Calculated properties

Within r2SCAN meta-GGA, an isolated [0001] wire in vacuum, 0.81 nm in diameter, of Pt2Al3 (P-3m1, no. 164) (17-atom Al10Pt7 repeat unit, axial transport at 300 K) (remark: not checked against measurements) is found to have a ballistic conductance for a Fermi level shift of -0.2 eV of 3.95 G₀, a ballistic conductance for a Fermi level shift of -0.1 eV of 3.09 G₀, a ballistic conductance for a Fermi level shift of +0.1 eV of 5.96 G₀ and a ballistic conductance for a Fermi level shift of +0.2 eV of 6.33 G₀. Within RPBE on rescaled r2SCAN geometries, an isolated [2-1-10] wire in vacuum, 0.47 nm in diameter, of Ti (P6_3/mmc, no. 194) (3 atoms per unit cell, T = 300 K, transport along the wire axis) (remark: not checked against measurements) is found to have a G_ball of 2.56 G₀, a ballistic electrical conductance divided by cross-section area of 1.10 ×10¹⁵ S/m², a Sharvin conductance per unit area relative to the bulk value of 1.77, a ratio of electrical conductivity to that of the bulk for a common constant relaxation time of 2.14 and a majority-spin fraction of the ballistic conductance of 78 %. Within PBEsol on rescaled r2SCAN geometries, an isolated [110] wire in vacuum, 0.43 nm in diameter, of HfN (Fm-3m, no. 225) (4-atom Hf2N2 repeat unit, axial transport at 300 K) (remark: not checked against measurements; gapped, so only thermal carriers conduct and the value is very unsure; another spin state competes) is found to have a G_ball of 0.0005 G₀, a ballistic electrical conductance divided by cross-section area of 0.0003 ×10¹⁵ S/m², a Sharvin conductance per unit area relative to the bulk value of 0.0002 and a ratio of electrical conductivity to that of the bulk for a common constant relaxation time of 0.000. An isolated [100] wire in vacuum, 1.15 nm in diameter, of Al3Hf (I4/mmm, no. 139) (D0₂₂ structure, 24 atoms per repeat, Al18Hf6, 300 K, current along the wire axis) was studied in RPBE on rescaled r2SCAN geometries (remark: not checked against measurements; partly reconstructed from the ideal cut), where its G_ball equals 5.28 G₀, its ballistic electrical conductance divided by cross-section area equals 0.383 ×10¹⁵ S/m², its Sharvin conductance per unit area relative to the bulk value equals 0.751 and its ratio of electrical conductivity to that of the bulk for a common constant relaxation time equals 0.277. Within PBEsol on rescaled r2SCAN geometries, an isolated [111] wire in vacuum, 1 nm in diameter, of ScAl (Pm-3m, no. 221) (24-atom Al12Sc12 repeat unit, axial transport at 300 K) (remark: not checked against measurements; partly reconstructed from the ideal cut) is found to have a G_ball of 1.43 G₀, a ballistic electrical conductance divided by cross-section area of 0.143 ×10¹⁵ S/m², a Sharvin conductance per unit area relative to the bulk value of 0.380, a ratio of electrical conductivity to that of the bulk for a common constant relaxation time of 0.0663 and a majority-spin fraction of the ballistic conductance of 36 %. Within PBEsol on rescaled r2SCAN geometries, an isolated [100] wire in vacuum, 1.15 nm in diameter, of Al3Zr (I4/mmm, no. 139) (D0_23, 24-atom axial repeat (Al18Zr6), T = 300 K, axial transport) (remark: not checked against measurements; functionals differ widely on its moments) is found to have a ballistic conductance for a Fermi level shift of -0.2 eV of 3.90 G₀, a ballistic conductance for a Fermi level shift of -0.1 eV of 2.76 G₀, a ballistic conductance for a Fermi level shift of +0.1 eV of 3.83 G₀ and a ballistic conductance for a Fermi level shift of +0.2 eV of 4.76 G₀.